formula	space group	case	method	remark	result
4H-carborundum	P6₃mc	complex of a titanium atom occupying a silicon lattice site and a beryllium atom occupying a silicon lattice site, 4H polytype, charge -2, on the Si site with 4 C at 1.89 to 1.90 Å and the Si site with 4 C at 1.88 to 1.89 Å, atom: Be with 4 C at 1.88 to 1.92 Å, part of the defect	HSE06 ΔSCF on r2SCAN geometries	such values missed their lab check, which had only other elements	Be 1s core-level binding energy shift relative to substitutional Be on the Si site in charge state -2 0.16 eV
zinc-blende indium(III) phosphide	F-43m	complex of an oxygen atom occupying a phosphorus lattice site and a beryllium atom occupying an indium lattice site, charge 0, atom: Be with 3 P at 2.14 Å, part of the defect	PBEsol ΔSCF on r2SCAN geometries	such values missed their lab check, which had only other elements; one k-point can split like atoms by about 0.3 eV	Be 1s core-level binding energy shift relative to substitutional Be on the In site in charge state -1 0.51 eV
wurtzite AlN	P63mc	Be on Al's site next to Ga on Al's site, charge -1, atom: Be with 4 N at 1.82 to 1.84 Å, part of the defect	HSE06 ΔSCF on r2SCAN geometries	such values missed their lab check, which had only other elements	Be 1s core-level binding energy shift relative to substitutional Be on the Al site in charge state -1 -0.03 eV